According to PET-OMAD-S (machine-learned potential), Ti3Pt2CuAl6 [Imm2, No. 44] (biaxially strained by +3% in the (010) plane, cell otherwise fixed) has an energy relative to the unstrained cell of 22.28 meV/atom and a mean in-plane stress, positive in tension of 7.540 GPa.
According to PET-OMAD-S (machine-learned potential), Y2ScGaAlN5 [Cm] (+0.75% uniaxial strain along [100]) has an energy relative to the unstrained cell of 0.503 meV/atom and a uniaxial stress, positive in tension of 1.928 GPa.
According to PET-MAD-S 1.6 (machine-learned potential), Ga2Al5P2As5 [R3m, No. 160] (-3% axial strain in the [1-100] direction) has an energy relative to the unstrained cell of 6.970 meV/atom and a uniaxial stress, positive in tension of -3.336 GPa.
According to DFT-PBEsol, Cu6SnMoS8 [Pm] (-0.5% biaxial strain in the (001) plane) has an energy relative to the unstrained cell of 0.403 meV/atom and a mean in-plane stress, positive in tension of -0.607 GPa.
According to DFT-PBEsol, β-ZnP2O6 (+0.5% axial strain in the [010] direction) has an energy relative to the unstrained cell of 0.008 meV/atom and a uniaxial stress, positive in tension of 0.342 GPa.
According to DFT-PBE, ordered In0.5Ga0.5N [P3m1, No. 156] (+3% [11-20] uniaxial strain, lateral dimensions fixed) has an energy relative to the unstrained cell of 8.475 meV/atom and a uniaxial stress, positive in tension of 6.471 GPa.
According to DFT-PBE, WTeO6 [R-3, No. 148] (biaxially strained by +3% in the (0001) plane, cell otherwise fixed) has an energy relative to the unstrained cell of 7.877 meV/atom and a mean in-plane stress, positive in tension of 3.678 GPa.
According to CHGNet 0.3.0 (machine-learned potential), SnZnSi2O6 [C2/c, No. 15] (+2.25% biaxial strain parallel to (100)) has an energy relative to the unstrained cell of 3.403 meV/atom and a mean in-plane stress, positive in tension of 1.704 GPa.
At the PET-MAD-S 1.6 (machine-learned potential) level, SnGeSi12 [R3m, No. 160] (-0.75% biaxial strain parallel to (0001)) shows an energy relative to the unstrained cell of 1.318 meV/atom and a mean in-plane stress, positive in tension of -1.372 GPa.
According to MACE-MPA-0 (machine-learned potential), Hf3Ru2CoAs3 [Amm2] (+0.75% biaxial strain in the (001) plane) has an energy relative to the unstrained cell of 1.763 meV/atom and a mean in-plane stress, positive in tension of 2.339 GPa.
At the PET-OMat-S (machine-learned potential) level, Ruddlesden–Popper Ca3Mn2O7 [Cmc21, No. 36] (+3% axial strain in the [001] direction) shows an energy relative to the unstrained cell of 4.571 meV/atom and a uniaxial stress, positive in tension of 4.143 GPa.
According to DFT-PBEsol, BaCa2F6 [P-3m1, No. 164] (+0.8% biaxial strain parallel to (0001)) has an energy relative to the unstrained cell of 0.384 meV/atom and a mean in-plane stress, positive in tension of 0.862 GPa.